Crystal  Space group  Case  Theory  Remark  Isotropic ¹⁷⁷Hf hyperfine coupling a [MHz]  Axial ¹⁷⁷Hf hyperfine coupling b (A∥ = a + 2b) [MHz]
monoclinic HfO2  P2_1/c, monoclinic  O_i–H_i, charge 0, spin 1/2, about C1 symmetry, nucleus: Hf with 7 O at 2.03 to 2.26 Å, 2.19 Å from the atom with the most spin  r2SCAN on HSE06 geometries  this charge is never the stable one; the isotropic part lacks core polarization  -13.6  -0.66